First-principles data

Calculations on the (110) surface plane of Co1 Ru1 Si4 (space group C2/m, no. 12) (7.1 Å film) with DFT-r2SCAN yield a density of states within about 0.2 eV of the Fermi energy of 0.424 states/eV per atom.
Calculations on the (10-11) surface plane of Fe6 Ge6 Hf1 (space group P6/mmm, no. 191) (11.3 Å film) with DFT-PBEsol (remark: not the ground state) yield a density of states within about 0.2 eV of the Fermi energy of 0.895 states/eV per atom, a spin polarization around the Fermi energy of -29.16 % and a maximum local spin moment of 1.921 Bohr magnetons.
Calculations on a (001) film of As1 Cu1 S1 (about 11 Å thick, with Ag for the outermost As) with DFT-PBEsol (remark: doubtful) yield a density of states within about 0.2 eV of the Fermi energy of 0.093 states/eV per atom.
Calculations on the (001) surface plane of CrB-type NiB (8.9 Å film) with DFT (LDA) yield a density of states within about 0.2 eV of the Fermi energy of 0.319 states/eV per atom.
Calculations on Ag1 Al3 (space group C2/m, no. 12) with PBE+D3(BJ) yield a density of states within about 0.2 eV of the Fermi energy of 0.315 states/eV per atom.
Calculations on a sheet of Mo1 Re1 S4 (space group Cm, no. 8) (2 layers) with DFT (LDA) yield a density of states within about 0.2 eV of the Fermi energy of 0.436 states/eV per atom.
Calculations on C1 N2 Nb1 Ta2 (space group Amm2, no. 38) with DFT (LDA) yield a density of states within about 0.2 eV of the Fermi energy of 0.234 states/eV per atom.
Calculations on the (100) surface plane of Pd4 S1 (space group P-421c, no. 114) (10.2 Å film) with DFT-r2SCAN yield a density of states within about 0.2 eV of the Fermi energy of 0.762 states/eV per atom.
With DFT-PBE, we obtain for Al1 Co1 Ni1 Ru1 (space group F-43m, no. 216) a density of states within about 0.2 eV of the Fermi energy of 0.954 states/eV per atom, an average Fermi velocity of 1.974 10⁵ m/s, a spin polarization around the Fermi energy of 21.00 % and a maximum local spin moment of 1.027 Bohr magnetons.
With DFT-PBEsol, we obtain for the (010) surface plane of C1 Hf3 N2 (space group Immm, no. 71) (9.1 Å film) a density of states within about 0.2 eV of the Fermi energy of 0.213 states/eV per atom.
Calculations on the (110) surface plane of B2 RuTi (4.4 Å film) with DFT-r2SCAN yield a density of states within about 0.2 eV of the Fermi energy of 0.742 states/eV per atom.
Calculations on a (010) film of Hf1 O4 V1 (about 13 Å thick ({110} on the underlying tetragonal axes), with Se for the outermost O) with DFT (LDA) yield a density of states within about 0.2 eV of the Fermi energy of 0.598 states/eV per atom, a spin polarization around the Fermi energy of 93.90 % and a maximum local spin moment of 1.056 Bohr magnetons.